Computed values

formula & symmetry & system & theory & strain energy [meV atom⁻¹] & average in-plane normal stress (+ tensile, − compressive) [GPa] \\
\hline
Al2YLaO6 & #123 & +3% equibiaxial strain in (001) & DFT-PBE & 21.08 & 10.11 \\
Zn2MgO3 & #156 & -2% equibiaxial strain in (0001) & rigid-ion Morse (force field) & 5.374 & -3.795 \\